Simulation summary

We ran SevenNet-0 (machine-learned potential) on Sr2HfTiO6 (Amm2) and found that its volume is 13 Å³ per atom.

We ran MS2 on an ultrathin sheet of TaMoSe4 (+2.4% biaxial strain in its plane) and found that its D(E) averaged from about 0.2 eV below to about 0.2 eV above E_F is 0.494 states/eV per atom.